DFT results

Compound & System & Theory & Remark & Result \\
\hline
β-Si$_3$N$_4$(0001) functionalized with NH$_2$ at 6.0/nm² and NH at 6.0/nm² & band of the antisymmetric Mo-C stretch of C bonded to Mo and O (mixed with the skeletal bend at C bonded to Mo and O; 2 modes per cell) at the reacting site after the step Mo(CO)6 → Mo(CO)5* + CO, cell area 1.5 nm² & rev-vdW-DF2 & the product may have lower forms & mean length of the stretching bonds 2.041 Å \\
hydroxyl-terminated monoclinic HfO$_2$(-111) with 2.3 terminal and 2.3 bridged OH per nm² & band of the O-H stretch of hydrogen-bonded OH bonded to two Hf (the higher in wavenumber of 2 such; one mode per cell) at the reacting site after the step O-H* + WF6 → O-WF5* + HF, cell area 1.3 nm² & r2SCAN+rVV10 & the product may have lower forms & mean length of the stretching bonds 0.973 Å; Cartesian force constant between the bond's two atoms (along the bond) 43.8 eV/Å²; hydrogen-bond length from H to O 1.91 Å \\
amorphous Al2O3 with 7.2 OH per nm² & band of the antisymmetric C-H stretch of CH3 bonded to Si (6 modes per cell) at the reacting site after the step O-H* + SiMe3(NMe2) → O-SiMe3* + HNMe2, 1.1 nm² cell & rev-vdW-DF2 & one small patch, and a learned potential made the glass; the product may have lower forms & mean length of the stretching bonds 1.103 Å \\
amorphous SiO$_2$ with 4.1 OH/nm² & band of the antisymmetric C-H stretch of CH3 bonded to N (mixed with the antisymmetric C-H stretch of CH3 bonded to Si; the lower in wavenumber of 2 such; one mode per cell) at the reacting site before the step O-H* + O-SiMe2(NMe2)* → (O)2SiMe2* + HNMe2 (earlier: SiMe2(NMe2)2 binds at O-H and loses NMe2 as HNMe2), cell area 1.5 nm² & r2SCAN+rVV10 & one small patch, and a learned potential made the glass & mean length of the stretching bonds 1.093 Å; Cartesian force constant between the bond's two atoms (along the bond) 29.7 eV/Å²; share of the named motion in the band 70 % \\
clean Ru(0001) & band of the C-C stretch of CH bonded to two C and Ru (mixed with the bend of CH bonded to two C and Ru; the 3rd highest in wavenumber of 4 such; one mode per cell) at the reacting site after the step aniline → NHPh* + H* (aniline dissociates at a bond to H), cell area 1.0 nm² & r2SCAN+rVV10 & the product may have lower forms & mean length of the stretching bonds 1.435 Å; Cartesian force constant between the bond's two atoms (along the bond) 26.2 eV/Å²; share of the named motion in the band 43 % \\
hydroxylated (-111) surface of monoclinic ZrO$_2$ with 4.5 bridging OH groups per nm² & band of the antisymmetric Si-C stretch of CH3 bonded to Si (mixed with the rock of CH3 bonded to Si; one mode per cell) at the reacting site after the step O-H* + SiMe3(NMe2) → O-SiMe3* + HNMe2, cell area 1.3 nm² & rev-vdW-DF2 & the product may have lower forms & mean length of the stretching bonds 1.881 Å \\
clean, 2×1-reconstructed (001) face of silicon & band of the symmetric Ge-H stretch of GeH3 bonded to Si (one mode per cell) at the reacting site after the step GeH4(g) → GeH3* + H* (at the two atoms of one dimer (bare Si and bare Si)), cell area 2.4 nm² & rev-vdW-DF2 & the product may have lower forms & mean length of the stretching bonds 1.543 Å \\
clean AlN(10-10) & band of the Al-N stretch of NH bonded to Al and N (mixed with the skeletal bend at NH2 bonded to Al and N; one mode per cell) at the reacting site after the step N2H4(g) → N2H3* + H* (at two bonded surface atoms (bare Al and bare N)), cell area 1.2 nm² & r2SCAN+rVV10 & the product may have lower forms & mean length of the stretching bonds 1.884 Å; Cartesian force constant between the bond's two atoms (along the bond) 12.2 eV/Å²; share of the named motion in the band 46 % \\